Relaxed structures from a DFT study of CH3 adsorbed on Si-terminated PtSi(011) (axes b < a < c) precovered with 6.3 Cl per nm²

They can include metastable forms and reference structures, such as a clean host or a free molecule. Learned potentials proposed many of the starting structures, and made any amorphous part.

A slab (CCl10H3Pt48Si48), relaxed in rev-vdW-DF2 with the first 48 atoms held:
110
Lattice="13.2958 0 0 -5.9615 11.8844 0 0 0 25" pbc="T T F"
Si 6.135 1.099 6
Si 12.101 1.52 6
Si 1.321 4.07 6
Si 7.286 4.491 6
Si -3.494 7.041 6
Si 2.472 7.462 6
Si 4.988 10.012 6
Si -2.342 10.433 6
Pt 3.877 0.831 6.859
Pt 8.06 2.352 6.859
Pt -0.938 3.802 6.859
Pt 3.245 5.323 6.859
Pt 7.544 6.773 6.859
Pt -1.569 8.294 6.859
Pt 2.729 9.744 6.859
Pt 6.912 11.265 6.859
Pt 10.164 0.376 7.21
Pt 1.167 1.826 7.21
Pt 5.35 3.347 7.21
Pt 9.648 4.797 7.21
Pt 0.535 6.318 7.21
Pt 4.834 7.768 7.21
Pt -4.279 9.289 7.21
Pt 0.019 10.739 7.21
Si 7.906 0.108 8.069
Si 10.422 2.658 8.069
Si 3.091 3.079 8.069
Si 5.607 5.629 8.069
Si -1.723 6.051 8.069
Si 0.793 8.601 8.069
Si 6.758 9.022 8.069
Si -4.021 11.572 8.069
Si 4.608 0.151 9.099
Si 7.124 2.701 9.099
Si -0.206 3.122 9.099
Si 2.31 5.672 9.099
Si 8.275 6.093 9.099
Si -2.505 8.643 9.099
Si 3.461 9.065 9.099
Si 5.977 11.615 9.099
Pt 0.567 0.984 9.958
Pt 4.866 2.433 9.958
Pt 9.049 3.955 9.958
Pt 0.051 5.405 9.958
Pt 4.234 6.926 9.958
Pt 8.533 8.376 9.958
Pt -0.58 9.897 9.958
Pt 3.719 11.347 9.958
Pt 6.954 0.465 10.262
Pt 11.182 1.984 10.334
Pt 2.136 3.446 10.279
Pt 6.355 4.939 10.269
Pt -2.683 6.415 10.261
Pt 1.54 7.916 10.328
Pt 5.799 9.371 10.298
Pt -3.264 10.868 10.274
Si 2.859 1.298 11.078
Si 8.93 1.641 11.104
Si -1.928 4.287 11.134
Si 4.101 4.654 11.117
Si 6.518 7.229 11.103
Si -0.709 7.586 11.104
Si 1.738 10.216 11.128
Si 7.787 10.57 11.081
Si 5.521 1.557 12.239
Si 7.973 4.163 12.235
Si 0.736 4.613 12.24
Si 3.189 7.183 12.24
Si 4.399 10.546 12.225
Si -0.452 1.246 12.29
Si 9.202 7.567 12.264
Si -1.668 10.107 12.278
Pt 5.633 3.834 12.885
Pt 9.946 5.286 12.89
Pt 0.324 11.215 12.886
Pt 10.521 0.946 13.14
Pt 1.538 2.425 13.064
Pt 0.88 6.874 13.146
Pt 5.163 8.32 13.119
Pt -3.98 9.881 13.051
Pt 3.536 0.422 13.171
Pt 7.866 1.931 13.17
Pt 7.252 6.41 13.168
Pt -1.766 7.876 13.171
Pt 6.678 10.839 13.166
Pt -1.186 3.454 13.269
Pt 3.049 4.943 13.27
Pt 2.486 9.411 13.277
Si 1.286 0.184 14.116
Si 3.798 2.744 14.091
Si 9.834 3.146 14.108
Si 7.433 8.681 14.112
Si 0.21 9.079 14.12
Si 4.547 6.427 14.496
Si 3.173 11.409 14.507
Si -0.452 5.414 14.555
Cl 7.549 0.611 15.527
Cl 6.236 5.5 15.526
Cl -2.102 6.546 15.475
H 1.266 4.219 15.89
Cl 0.861 0.419 16.126
Cl 4.212 2.442 16.102
Cl 9.436 3.465 16.12
C 0.386 4.832 16.128
Cl 7.824 8.524 16.137
Cl -0.17 9.381 16.134
Cl 3.502 7.074 16.184
Cl 4.261 10.788 16.169
H -0.33 4.231 16.711
H 0.694 5.708 16.718

A slab (CCl10H3Pt48Si48), relaxed in rev-vdW-DF2 with the first 48 atoms held:
110
Lattice="13.2958 0 0 -5.9615 11.8844 0 0 0 25" pbc="T T F"
Si 6.135 1.099 6
Si 12.101 1.52 6
Si 1.321 4.07 6
Si 7.286 4.491 6
Si -3.494 7.041 6
Si 2.472 7.462 6
Si 4.988 10.012 6
Si -2.342 10.433 6
Pt 3.877 0.831 6.859
Pt 8.06 2.352 6.859
Pt -0.938 3.802 6.859
Pt 3.245 5.323 6.859
Pt 7.544 6.773 6.859
Pt -1.569 8.294 6.859
Pt 2.729 9.744 6.859
Pt 6.912 11.265 6.859
Pt 10.164 0.376 7.21
Pt 1.167 1.826 7.21
Pt 5.35 3.347 7.21
Pt 9.648 4.797 7.21
Pt 0.535 6.318 7.21
Pt 4.834 7.768 7.21
Pt -4.279 9.289 7.21
Pt 0.019 10.739 7.21
Si 7.906 0.108 8.069
Si 10.422 2.658 8.069
Si 3.091 3.079 8.069
Si 5.607 5.629 8.069
Si -1.723 6.051 8.069
Si 0.793 8.601 8.069
Si 6.758 9.022 8.069
Si -4.021 11.572 8.069
Si 4.608 0.151 9.099
Si 7.124 2.701 9.099
Si -0.206 3.122 9.099
Si 2.31 5.672 9.099
Si 8.275 6.093 9.099
Si -2.505 8.643 9.099
Si 3.461 9.065 9.099
Si 5.977 11.615 9.099
Pt 0.567 0.984 9.958
Pt 4.866 2.433 9.958
Pt 9.049 3.955 9.958
Pt 0.051 5.405 9.958
Pt 4.234 6.926 9.958
Pt 8.533 8.376 9.958
Pt -0.58 9.897 9.958
Pt 3.719 11.347 9.958
Pt 6.943 0.46 10.289
Pt 11.179 1.955 10.274
Pt 2.14 3.437 10.258
Pt 6.367 4.951 10.327
Pt -2.677 6.414 10.274
Pt 1.54 7.912 10.268
Pt 5.8 9.386 10.255
Pt -3.275 10.885 10.327
Si 2.886 1.303 11.126
Si 8.934 1.654 11.083
Si -1.956 4.267 11.08
Si 4.116 4.613 11.102
Si 6.557 7.255 11.135
Si -0.714 7.624 11.116
Si 1.706 10.206 11.098
Si 7.771 10.557 11.102
Si 5.549 1.635 12.225
Si 0.707 4.532 12.241
Si 3.159 7.132 12.238
Si 9.231 7.577 12.23
Si -1.623 10.16 12.242
Si -0.52 1.196 12.28
Si 8.029 4.216 12.294
Si 4.368 10.547 12.282
Pt 1.476 2.307 12.882
Pt 0.819 6.81 12.889
Pt 5.131 8.27 12.874
Pt 10.466 0.972 13.049
Pt 5.709 3.921 13.136
Pt 10.026 5.391 13.056
Pt -3.932 9.844 13.14
Pt 0.357 11.302 13.107
Pt 7.826 1.919 13.166
Pt -1.274 3.393 13.174
Pt 3.051 4.897 13.167
Pt 2.416 9.37 13.158
Pt 6.707 10.842 13.164
Pt 3.635 0.501 13.275
Pt 7.301 6.429 13.275
Pt -1.758 7.917 13.268
Si 1.351 0.166 14.108
Si 9.766 3.149 14.109
Si -1.017 5.714 14.094
Si 5.017 6.126 14.098
Si 2.619 11.647 14.158
Si 4.314 2.505 14.501
Si 8.001 8.404 14.516
Si -0.235 9.399 14.475
Cl 2.735 3.587 15.532
Cl 1.457 8.479 15.535
Cl 6.426 9.502 15.54
C 2.958 11.48 15.996
Cl 0.965 0.484 16.117
Cl 9.348 3.396 16.124
Cl -0.594 5.415 16.1
Cl 4.605 6.453 16.103
Cl 5.405 1.883 16.166
Cl 9.032 7.704 16.18
Cl -1.279 10.047 16.161
H 3.672 10.666 16.192
H 9.341 0.541 16.367
H 2.024 11.268 16.537

A slab (CCl10H3Pt48Si48), relaxed in rev-vdW-DF2 with the first 48 atoms held:
110
Lattice="13.2958 0 0 -5.9615 11.8844 0 0 0 25" pbc="T T F"
Si 6.135 1.099 6
Si 12.101 1.52 6
Si 1.321 4.07 6
Si 7.286 4.491 6
Si -3.494 7.041 6
Si 2.472 7.462 6
Si 4.988 10.012 6
Si -2.342 10.433 6
Pt 3.877 0.831 6.859
Pt 8.06 2.352 6.859
Pt -0.938 3.802 6.859
Pt 3.245 5.323 6.859
Pt 7.544 6.773 6.859
Pt -1.569 8.294 6.859
Pt 2.729 9.744 6.859
Pt 6.912 11.265 6.859
Pt 10.164 0.376 7.21
Pt 1.167 1.826 7.21
Pt 5.35 3.347 7.21
Pt 9.648 4.797 7.21
Pt 0.535 6.318 7.21
Pt 4.834 7.768 7.21
Pt -4.279 9.289 7.21
Pt 0.019 10.739 7.21
Si 7.906 0.108 8.069
Si 10.422 2.658 8.069
Si 3.091 3.079 8.069
Si 5.607 5.629 8.069
Si -1.723 6.051 8.069
Si 0.793 8.601 8.069
Si 6.758 9.022 8.069
Si -4.021 11.572 8.069
Si 4.608 0.151 9.099
Si 7.124 2.701 9.099
Si -0.206 3.122 9.099
Si 2.31 5.672 9.099
Si 8.275 6.093 9.099
Si -2.505 8.643 9.099
Si 3.461 9.065 9.099
Si 5.977 11.615 9.099
Pt 0.567 0.984 9.958
Pt 4.866 2.433 9.958
Pt 9.049 3.955 9.958
Pt 0.051 5.405 9.958
Pt 4.234 6.926 9.958
Pt 8.533 8.376 9.958
Pt -0.58 9.897 9.958
Pt 3.719 11.347 9.958
Pt 6.948 0.47 10.259
Pt 11.169 1.977 10.334
Pt 2.13 3.431 10.299
Pt 6.365 4.926 10.274
Pt -2.677 6.41 10.263
Pt 1.552 7.923 10.33
Pt 5.805 9.387 10.276
Pt -3.274 10.881 10.27
Si 2.851 1.289 11.1
Si 8.919 1.643 11.103
Si -1.934 4.28 11.125
Si 4.119 4.628 11.078
Si 6.525 7.239 11.08
Si -0.698 7.584 11.104
Si 1.743 10.224 11.138
Si 7.769 10.596 11.12
Si -0.473 1.24 12.24
Si 0.72 4.615 12.232
Si 9.189 7.5 12.238
Si -1.658 10.101 12.236
Si 4.415 10.548 12.233
Si 5.532 1.624 12.266
Si 7.96 4.169 12.277
Si 3.212 7.19 12.29
Pt 9.953 5.272 12.893
Pt -3.994 9.775 12.89
Pt 0.315 11.23 12.881
Pt 5.647 3.941 13.048
Pt 10.509 0.929 13.143
Pt 1.492 2.389 13.123
Pt 0.893 6.89 13.146
Pt 5.211 8.361 13.058
Pt 3.577 0.469 13.167
Pt 7.856 1.934 13.168
Pt 3.007 4.901 13.163
Pt 7.207 6.363 13.173
Pt -1.758 7.871 13.171
Pt -1.188 3.468 13.265
Pt 2.487 9.398 13.28
Pt 6.721 10.887 13.272
Si 3.766 2.741 14.104
Si 9.834 3.134 14.117
Si 4.95 6.124 14.114
Si 7.464 8.687 14.098
Si 0.206 9.09 14.109
Si 0.887 0.492 14.495
Si -0.467 5.448 14.54
Si 3.182 11.376 14.521
Cl 7.56 0.593 15.523
Cl -2.116 6.57 15.479
Cl -3.392 11.444 15.528
H 1.288 4.294 15.869
Cl 4.146 2.588 16.135
Cl 9.466 3.44 16.133
C 0.414 4.914 16.108
Cl 4.53 6.36 16.125
Cl 7.884 8.379 16.102
Cl -0.199 9.407 16.119
Cl -0.155 1.155 16.18
Cl 4.206 10.683 16.193
H -0.28 4.339 16.74
H 0.739 5.816 16.65

A slab (CCl10H3Pt48Si48), relaxed in rev-vdW-DF2 with the first 48 atoms held:
110
Lattice="13.2958 0 0 -5.9615 11.8844 0 0 0 25" pbc="T T F"
Si 6.135 1.099 6
Si 12.101 1.52 6
Si 1.321 4.07 6
Si 7.286 4.491 6
Si -3.494 7.041 6
Si 2.472 7.462 6
Si 4.988 10.012 6
Si -2.342 10.433 6
Pt 3.877 0.831 6.859
Pt 8.06 2.352 6.859
Pt -0.938 3.802 6.859
Pt 3.245 5.323 6.859
Pt 7.544 6.773 6.859
Pt -1.569 8.294 6.859
Pt 2.729 9.744 6.859
Pt 6.912 11.265 6.859
Pt 10.164 0.376 7.21
Pt 1.167 1.826 7.21
Pt 5.35 3.347 7.21
Pt 9.648 4.797 7.21
Pt 0.535 6.318 7.21
Pt 4.834 7.768 7.21
Pt -4.279 9.289 7.21
Pt 0.019 10.739 7.21
Si 7.906 0.108 8.069
Si 10.422 2.658 8.069
Si 3.091 3.079 8.069
Si 5.607 5.629 8.069
Si -1.723 6.051 8.069
Si 0.793 8.601 8.069
Si 6.758 9.022 8.069
Si -4.021 11.572 8.069
Si 4.608 0.151 9.099
Si 7.124 2.701 9.099
Si -0.206 3.122 9.099
Si 2.31 5.672 9.099
Si 8.275 6.093 9.099
Si -2.505 8.643 9.099
Si 3.461 9.065 9.099
Si 5.977 11.615 9.099
Pt 0.567 0.984 9.958
Pt 4.866 2.433 9.958
Pt 9.049 3.955 9.958
Pt 0.051 5.405 9.958
Pt 4.234 6.926 9.958
Pt 8.533 8.376 9.958
Pt -0.58 9.897 9.958
Pt 3.719 11.347 9.958
Pt 6.958 0.467 10.325
Pt 11.168 1.97 10.258
Pt 2.138 3.44 10.268
Pt 6.35 4.927 10.295
Pt -2.672 6.427 10.319
Pt 1.546 7.906 10.258
Pt 5.791 9.383 10.273
Pt -3.267 10.884 10.275
Si 2.894 1.298 11.118
Si 8.925 1.678 11.124
Si -1.962 4.266 11.101
Si 4.113 4.611 11.102
Si 6.531 7.242 11.08
Si -0.697 7.623 11.14
Si 1.711 10.194 11.101
Si 7.787 10.564 11.079
Si -0.504 1.175 12.24
Si 5.571 1.616 12.238
Si 8.033 4.207 12.225
Si -1.603 10.156 12.233
Si 0.704 4.542 12.252
Si 3.212 7.158 12.268
Si 9.234 7.583 12.294
Si 4.399 10.47 12.282
Pt 10.456 0.869 12.879
Pt 1.476 2.305 12.886
Pt 0.842 6.81 12.888
Pt 5.234 8.3 13.048
Pt 5.702 3.891 13.113
Pt 10.012 5.381 13.13
Pt -3.912 9.893 13.055
Pt 0.363 11.294 13.142
Pt -1.246 3.422 13.157
Pt 3.051 4.896 13.168
Pt 7.274 6.373 13.163
Pt 2.444 9.372 13.163
Pt 6.7 10.778 13.173
Pt 3.627 0.489 13.267
Pt 7.878 1.988 13.276
Pt -1.765 7.911 13.279
Si 1.329 0.17 14.092
Si 5.002 6.078 14.106
Si 7.498 8.66 14.114
Si 2.641 11.681 14.109
Si -1.017 5.734 14.155
Si 4.296 2.489 14.494
Si 9.387 3.488 14.483
Si -0.305 9.419 14.509
Cl 11.066 2.563 15.539
Cl 2.71 3.58 15.537
Cl 1.399 8.519 15.539
C -0.64 5.507 15.981
Cl 0.866 0.408 16.099
Cl 4.692 6.36 16.133
Cl 7.896 8.389 16.122
Cl 3.1 11.482 16.116
Cl 5.348 1.846 16.17
Cl 8.344 4.186 16.151
H 0.056 4.674 16.152
Cl -1.391 10.014 16.184
H -0.198 6.432 16.377
H -1.576 5.3 16.521

A slab (Cl10Pt48Si48), relaxed in rev-vdW-DF2 with the first 48 atoms held:
106
Lattice="13.2958 0 0 -5.9615 11.8844 0 0 0 25" pbc="T T F"
Si 6.135 1.099 6
Si 12.101 1.52 6
Si 1.321 4.07 6
Si 7.286 4.491 6
Si -3.494 7.041 6
Si 2.472 7.462 6
Si 4.988 10.012 6
Si -2.342 10.433 6
Pt 3.877 0.831 6.859
Pt 8.06 2.352 6.859
Pt -0.938 3.802 6.859
Pt 3.245 5.323 6.859
Pt 7.544 6.773 6.859
Pt -1.569 8.294 6.859
Pt 2.729 9.744 6.859
Pt 6.912 11.265 6.859
Pt 10.164 0.376 7.21
Pt 1.167 1.826 7.21
Pt 5.35 3.347 7.21
Pt 9.648 4.797 7.21
Pt 0.535 6.318 7.21
Pt 4.834 7.768 7.21
Pt -4.279 9.289 7.21
Pt 0.019 10.739 7.21
Si 7.906 0.108 8.069
Si 10.422 2.658 8.069
Si 3.091 3.079 8.069
Si 5.607 5.629 8.069
Si -1.723 6.051 8.069
Si 0.793 8.601 8.069
Si 6.758 9.022 8.069
Si -4.021 11.572 8.069
Si 4.608 0.151 9.099
Si 7.124 2.701 9.099
Si -0.206 3.122 9.099
Si 2.31 5.672 9.099
Si 8.275 6.093 9.099
Si -2.505 8.643 9.099
Si 3.461 9.065 9.099
Si 5.977 11.615 9.099
Pt 0.567 0.984 9.958
Pt 4.866 2.433 9.958
Pt 9.049 3.955 9.958
Pt 0.051 5.405 9.958
Pt 4.234 6.926 9.958
Pt 8.533 8.376 9.958
Pt -0.58 9.897 9.958
Pt 3.719 11.347 9.958
Pt 6.957 0.466 10.264
Pt 11.175 1.96 10.299
Pt 2.137 3.456 10.284
Pt 6.359 4.938 10.262
Pt -2.693 6.412 10.264
Pt 1.544 7.914 10.279
Pt 5.798 9.369 10.301
Pt -3.267 10.869 10.27
Si 2.854 1.302 11.077
Si 8.934 1.638 11.104
Si -1.953 4.273 11.089
Si 4.11 4.649 11.133
Si 6.517 7.225 11.102
Si -0.702 7.593 11.082
Si 1.737 10.21 11.121
Si 7.791 10.56 11.083
Si 5.517 1.567 12.235
Si 3.197 7.177 12.236
Si 4.393 10.533 12.228
Si -0.444 1.228 12.282
Si 8.034 4.191 12.262
Si 0.738 4.615 12.295
Si 9.203 7.564 12.299
Si -1.657 10.102 12.278
Pt 5.657 3.836 12.894
Pt 0.331 11.23 12.893
Pt 10.04 5.355 13.04
Pt 10.513 0.931 13.121
Pt 1.546 2.421 13.074
Pt 0.885 6.927 13.059
Pt 5.161 8.309 13.125
Pt -3.969 9.879 13.06
Pt 3.543 0.42 13.164
Pt 7.861 1.936 13.164
Pt -1.217 3.4 13.178
Pt 7.262 6.4 13.161
Pt -1.796 7.829 13.174
Pt 6.68 10.828 13.164
Pt 3.043 4.935 13.278
Pt 2.471 9.405 13.272
Si 1.291 0.176 14.113
Si 3.806 2.749 14.095
Si 9.809 3.121 14.106
Si -0.998 5.695 14.114
Si 7.431 8.675 14.118
Si 0.179 9.092 14.104
Si 4.505 6.44 14.516
Si 3.151 11.409 14.499
Cl 7.532 0.601 15.536
Cl 6.194 5.511 15.527
Cl 0.874 0.397 16.121
Cl 4.248 2.41 16.089
Cl 9.469 3.422 16.123
Cl -0.623 5.44 16.126
Cl 7.804 8.525 16.142
Cl -0.276 9.324 16.106
Cl 3.431 7.061 16.184
Cl 4.251 10.784 16.151
